Computed values

zirconium selenide Zr2Se (No. 194) | LDA | density of states N(E) averaged over approximately EF ± 0.4 eV 0.631 states/eV per atom